Simulation summary

1. the reaction NH3* + I* → NH2* + HI* on Co/Si-terminated CoSi2(110): rev-vdW-DF2 (remark: not checked against measurements) reaction energy for separately adsorbed reactants and products 0.97 eV
2. Al₃O₃N glass, reaction Al-O + NH3 → Al-NH2 + H-O of one molecule with one Al-O bond, mean over 3 typical bonds: rev-vdW-DF2 on r²SCAN+rVV10 geometries (remark: the same calculation in r2SCAN+rVV10 missed its lab check on reaction energies; a learned potential made the glass; the search is unsure in glasses with a metal; at some sites the attacked bond doesn't fully break; at some sites it includes a lasting rearrangement of the glass) net reaction energy E_rxn (reference: molecule in vacuum and empty glass matrix, negative values favorable) 2.49 eV
3. reaction Ni(CH3C(CH2)CH3)Cl* → NiCl* + CH3C(CH2)CH3* on Al-terminated Ni2Al3(10-11): RPBE//rev-vdW-DF2 (remark: this method puts whole depositions too far uphill) reaction energy for separately adsorbed reactants and products -0.32 eV
4. F-terminated α-Al₂O₃(0001) (15.3 F/nm²), ligand transfer F* + SiBr4 → Br* + SiFBr3, which hands Br to a top Al atom (originally bonded to 3 O and 3 F), 1.37 nm² cell: HSE06-D3(BJ)//r²SCAN+rVV10 (remark: not checked against measurements; a surface atom is also pulled from its site) ΔE from separated reactants to adsorbed products, prior to desorption 1.73 eV
5. GeS₂ glass, reaction Ge-S + HCl → Ge-Cl + H-S of one molecule with one Ge-S bond, at one 2.34 Å bond picked for a low transition state, with the attacked Ge bonded to 2 S, and the leaving S to 2 Ge at an angle of 83° to the bond: r²SCAN+rVV10 (remark: this method missed its lab check on reaction energies; a learned potential made the glass) net reaction energy E_rxn (reference: molecule in vacuum and empty glass matrix, negative values favorable) -0.69 eV
6. Si(100)-(2×1):H with one H per dimer atom, etch step (*Si)2(*SiH)SiBr + Br2(g) → (*Si)2SiBr2 + *SiHBr (Br2 breaking the Si-Si dimer bond), 1.18 nm² cell: HSE06-D3(BJ)//r²SCAN+rVV10 (remark: not checked against measurements; the molecule's second half may instead land elsewhere or escape) ΔE_rxn from isolated reactants to product -2.54 eV
7. bond-breaking step that turns adsorbed HCO into adsorbed CO plus hydrogen adatom on Si/Ti-terminated Ti₅Si₃(0001): optB88-vdW//rev-vdW-DF2 (remark: not checked against measurements; the program warned about an electronic state) reaction energy for separately adsorbed reactants and products -0.53 eV
8. non-crystalline Si₃N₄ with surface concentrations [NH₂] = 4.3 nm⁻² and [NH] = 4.3 nm⁻², etch step (*N)3Si(OH) + H2O(g) + H2O(g) → (*N)2Si(OH)2 + *NH + H2O(g) (H2O breaking the Si-N back bond, with a second H2O as the proton's relay), at the Si that starts bonded to O at 1.65, N at 1.73, N at 1.78 and N at 1.79 Å, whose 1.78 Å bond breaks, 1.16 nm² cell: HSE06-D3(BJ)//r²SCAN+rVV10 (remark: not checked against measurements; its edge-sharing tetrahedra may be unusually reactive; one patch of a glass that a learned potential made; one site of one small amorphous model; the surface is metastable, as it has a lower form) E_rxn (non-interacting products minus non-interacting reactants) -0.09 eV, reaction energy before product desorption (relative to isolated reactants) -0.57 eV